Crystal & Symmetry & System & Functional & Remark & Result \\
\hline
HfZrO4 & P21 & Si on O's site, an ordered alloy, on the 2a site with 2 Zr + 1 Hf + 1 O neighbours at a mean 2.21 Å & G₀W₀@r2SCAN + r2SCAN relaxation energies & a charge may not be stable; the host's gap may be too narrow; not converged with the cell's size; not checked against measurements & (2+/+) charge transition level above the VBM 4.00 eV; (+/0) charge transition level above the VBM 3.99 eV \\
an extra La atom in amorphous Si3N4 & - & mean over cells' lowest sites & HSE06 on r2SCAN geometries & not checked against measurements; a learned potential made the glass; the guest binds to a flaw of the glass in some cells; a charge between them is left out, as it didn't stay on the guest & (3+/+) charge transition level above the VBM 1.55 eV \\
Te on Ga's site in free-standing monolayer GaTe & - & - & HSE06 & such values missed their lab check & (-/2-) charge transition level above the VBM 2.57 eV; (-/2-) charge transition level below the CBM -0.40 eV; charge-state transition energy E(-1/-2) on the absolute vacuum scale -3.16 eV \\
beta-SiC & - & Sb dopant on a Si site (SbSi) & HSE06 + a hydrogenic model with r2SCAN's band mass & this method missed its lab check & (+/0) charge transition level above the VBM 2.19 eV; (+/0) charge transition level below the CBM 0.04 eV \\
HfO2 & Pca21 & Si on Hf's site, in its lowest form at each charge & r²SCAN & not checked against measurements & (+/0) charge transition level above the VBM 0.28 eV; d(E$_{T}$ − E$_{V}$)/dp, +1/0 level -2 meV/GPa; pressure coefficient of the energy separation from the (+1/0) level up to the CBM 14 meV/GPa \\
cubic BAs & F-43m & vacancy of B, net spin 2 μB at charge -1 and 1 μB at charge -2 & r²SCAN & the spin is unsure; this method missed its lab check & (-/2-) charge transition level above the VBM 0.89 eV; (-/2-) charge transition level below the CBM 0.49 eV \\
ordered Ga$_{0.125}$Al$_{0.875}$N & No. 8 & Mo dopant on a Ga site (MoGa), atomically ordered alloy & r2SCAN with HSE06 band edges & less sure for a partly filled d or f shell; a charge may not be stable; the host's gap may be too narrow & (-/2-) charge transition level above the VBM 5.10 eV; (-/2-) charge transition level below the CBM 0.12 eV \\
Pb2ZrTiO6 & R3m & N on O's site, on the 9b site with 1 Zr + 1 Ti + 1 Pb neighbours at a mean 2.19 Å & DD-RSH-CAM & this method missed its lab check & (4+/-) charge transition level above the VBM 1.63 eV; (4+/-) charge transition level below the CBM 2.75 eV \\
N-doped amorphous Ga-Zn-O (one N_O, Ga:Zn = 1:1) & - & original O-site coordination: 1 Ga + 3 Zn at 1.89, 1.94, 1.97 and 2.05 Å, respectively & r²SCAN & a learned potential made the glass; not checked against measurements, and a related check on crystals missed; one site in one model & (+/-) charge transition level above the VBM 0.42 eV \\
wurtzite BeO & - & interstitial B atom (B$_{\mathrm{i}}$) & DD-RSH-CAM & a lower state may be missing; the host's gap may be too wide; this method missed its lab check & (+/0) charge transition level above the VBM 6.80 eV; (+/0) charge transition level below the CBM 4.88 eV; (0/-) charge transition level above the VBM 8.13 eV; (0/-) charge transition level below the CBM 3.55 eV; (-/3-) charge transition level above the VBM 8.88 eV; (-/3-) charge transition level below the CBM 2.80 eV \\
β-Si$_{3}$N$_{4}$ & - & Si antisite on the N site (SiN), N site in a shell of 3 Si, mean radius 1.73 Å, charge states 0 and -1 with net moments of 1 μB and 0 μB respectively, the -1 state being metastable & r²SCAN & one charge is never the lowest (negative U); this method missed its lab check & (0/-) charge transition level above the VBM 3.59 eV; (0/-) charge transition level below the CBM 1.40 eV \\
CuAu-ordered Ga$_{0.5}$Al$_{0.5}$As & No. 115 & interstitial Cl atom (Cl$_{\mathrm{i}}$), atomically ordered alloy & HSE06 & a lower state may be missing; this method missed its lab check & (+/-) charge transition level above the VBM 0.96 eV; (+/-) charge transition level below the CBM 0.89 eV \\